Simulation summary

harmonic transition-state theory on RPBE//rev-vdW-DF2 gives the reaction Ru(PhEt)(chd)* + O* → Ru(PhEt)* + cyclo[CH(O)CH2CH2CHCHCH]* on Ru(10-15) (PhEt: ethylbenzene, chd: 1,3-cyclohexadiene) (remark: an adsorbate's ring lies on the surface, and has nearly left its metal; the saddle is only one stage's, and another may be higher; the barrier may be too low, as DFT didn't follow the whole path; the barrier may be far too high, as the path may not begin at the reactant's lowest pose; the path may not begin at the reactant's pose; DFT didn't follow the whole path; the saddle is mainly another motion than the bond's breaking) a log10 of the reverse rate constant in s⁻¹ at 300 °C, per site at unit coverages of -6.0.

harmonic transition-state theory on RPBE//rev-vdW-DF2 predicts that the reaction AlH2(hfac)* → AlH(hfac)* + H* on Cu(111) (hfac: hexafluoroacetylacetonate) (remark: the saddle is mainly another motion than the bond's breaking) has a log10 of the reverse rate constant in s⁻¹ at 300 °C, per site at unit coverages of 10.7 and a log10 γ at 300 °C, γ = reaction probability per gas-surface collision of -1.8.

harmonic transition-state theory on r²SCAN+rVV10//rev-vdW-DF2 predicts that the reaction cyclo[C(CH3)(NCH3)N(CH3)SiH2]* → SiH2C(CH3)(NCH3)2* on Ni/Si-terminated NiSi(010) (axes b < a < c) (remark: the same calculation in rev-vdW-DF2 missed its lab check on barriers; the barrier may be far too high, as the path may not begin at the reactant's lowest pose; only an estimate, as no saddle converged) has a common logarithm of the rate constant of the back reaction in s⁻¹ at 300 °C of 4.4.

harmonic transition-state theory on optB88-vdW//rev-vdW-DF2 gives the surface reaction Al(CH3)3(ads) + WO2Cl2(ads) → Al(CH3)3Cl(ads) + WO2Cl(ads) on W(110) (remark: the same calculation in rev-vdW-DF2 missed its lab check on barriers; a bond is so stretched that an adsorbate may be little more than its pieces; close to its periodic image, so may depend on the cell's size; only an estimate, as no saddle converged; further bonds break past the saddle) a log10 of the reverse rate constant in s⁻¹ at 300 °C, per site at unit coverages of -8.6.

harmonic transition-state theory on RPBE//rev-vdW-DF2 gives Co(PF2)(PF3)* → Co(PF2)* + PF3* on Al/Co-terminated CoAl(110) (remark: a ligand is bound by another atom than usual; the saddle has no imaginary mode on a rigid slab; an earlier saddle may be higher) a log10 of the reverse rate constant in s⁻¹ at 300 °C, per site at unit coverages of 9.2.

harmonic transition-state theory on optB88-vdW//rev-vdW-DF2 predicts that hydrogen transfer from adsorbed Ta(NH2)I5 to the N-terminated ε-TaN(10-11) surface to form adsorbed Ta(NH)I5 (remark: the same calculation in rev-vdW-DF2 missed its lab check on barriers; a pose with a barely broken bond is lower; only an estimate, as no saddle converged) has a log10 of the reverse rate constant in s⁻¹ at 300 °C, per site at unit coverages of 3.8.

harmonic transition-state theory on RPBE//rev-vdW-DF2 predicts that the reaction Co(EtCp)2* + O* → Co(cyclo[C(CHCH3)CHCHCHCH])(EtCp)* + OH* on Co(0001) (remark: an adsorbate's ring lies on the surface, and has nearly left its metal; no saddle, and the path may rise further) has a log10 of the reverse rate constant in s⁻¹ at 300 °C, per site at unit coverages of 11.9.

harmonic transition-state theory on optB88-vdW//rev-vdW-DF2 gives the surface step MoO2Br2* + SiI3* → MoO2Br* + SiBrI3* at Si-terminated MoSi2(10-11) in its hexagonal phase (remark: the same calculation in rev-vdW-DF2 missed its lab check on barriers; the surface itself rearranges; close to its periodic image, so may depend on the cell's size; further bonds break past the saddle) a log10 of the reverse rate constant in s⁻¹ at 300 °C, per site at unit coverages of 10.3.

harmonic transition-state theory on rev-vdW-DF2 gives dissociation of adsorbed CoCl2 into CoCl* and Cl* on the Co/Si-terminated (100) surface of CoSi at a Cl precoverage of 8.5 nm⁻² (in-plane cell area 1.17 nm²) (remark: this method missed its lab check on clean surfaces' barriers; the surface itself rearranges; the layer rearranges into a higher form than its reference, and a lower one may exist; an adsorbed state may be short-lived; the barrier may be too high, as the path starts above the reactants' lowest state; the products may have a lower form, or attract; only an estimate, as no saddle converged) a log10 of the reverse rate constant in s⁻¹ at 300 °C, per site at unit coverages of 7.9.

harmonic transition-state theory on r²SCAN+rVV10//rev-vdW-DF2 predicts that the SiH3Cl* → SiH2Cl* + H* step on CsCl-type RuSi(110) with Ru/Si termination and a tmm precoverage of 2.1 nm⁻² (0.97 nm² cell, tmm: trimethylenemethane) (remark: the same calculation in rev-vdW-DF2 missed its lab check on clean surfaces' barriers) has a log10 of the reverse rate constant in s⁻¹ at 300 °C, per site at unit coverages of 8.2 and a log10 of the reactive sticking probability at 300 °C, assuming no blocking by the layer of 0.0.

harmonic transition-state theory on r²SCAN+rVV10//rev-vdW-DF2 predicts that the reaction RhCl(CO)2* + AlH3* → AlH3Cl* + Rh(CO)2* on Rh(111) (remark: the same calculation in rev-vdW-DF2 missed its lab check on barriers; a ligand is bound by another atom than usual; the slab's lower magnetic state isn't used) has a log10 of the reverse rate constant in s⁻¹ at 300 °C, per site at unit coverages of -0.8.

harmonic transition-state theory on rev-vdW-DF2 gives MoOCl4(ads) → MoCl4(ads) + O(ads) on Mo(110) at a CO precoverage of 10.7 nm⁻² (in-plane cell area 1.12 nm²) (remark: this method missed its lab check on clean surfaces' barriers; it may split as it lands; a ligand has nearly left the adsorbed molecule; the layer rearranges into a higher form than its reference, and a lower one may exist; only an estimate, as no saddle converged) a log10 of the reverse rate constant in s⁻¹ at 300 °C, per site at unit coverages of -2.2.

harmonic transition-state theory on r²SCAN+rVV10//rev-vdW-DF2 gives CpIr(COD)* -> CpIr(cyclo[CCH2CH2CHCHCH2CH2CH])* + H* on iridium(111) (cod: 1,5-cyclooctadiene) (remark: the same calculation in rev-vdW-DF2 missed its lab check on barriers; an adsorbate's ring lies on the surface, and has nearly left its metal) a log10 of the reverse rate constant in s⁻¹ at 300 °C, per site at unit coverages of -14.0.

harmonic transition-state theory on r²SCAN+rVV10//rev-vdW-DF2 predicts that CH3C* → CH2C* + H* on Si/Ti-terminated Ti5Si3(0001) (remark: the same calculation in rev-vdW-DF2 missed its lab check on barriers; run without spin, with rev-vdW-DF2's change with spin added; the program warned about an electronic state; an adsorbed atom has sunk below the surface; the barrier may be too low, as DFT didn't follow the whole path) has a log10 of the reverse rate constant in s⁻¹ at 300 °C, per site at unit coverages of -2.8.

harmonic transition-state theory on optB88-vdW//rev-vdW-DF2 predicts that the elementary step SiH2Cl2* → SiHCl2* + H* on the Si-precovered (15.8 per nm²) Si-terminated PtSi(011) surface, axes b < a < c (in-plane cell area 1.58 nm²) (remark: the same calculation in rev-vdW-DF2 missed its lab check on clean surfaces' barriers; the surface itself rearranges; the layer rearranges into a higher form than its reference, and a lower one may exist; the layer rearranges into a lower form than its reference; an adsorbed state may be short-lived; the search may have missed a lower arrangement of the layer) has a log10 of the reverse rate constant in s⁻¹ at 300 °C, per site at unit coverages of -4.4.

harmonic transition-state theory on RPBE//rev-vdW-DF2 gives the reaction SiFCH3* → CH3* + SiF* on Si/Ti-terminated C54-TiSi2(131) (axes a < b < c) (remark: a reactant or product has no intact minimum) a log10 of the reverse rate constant in s⁻¹ at 300 °C, per site at unit coverages of 8.5.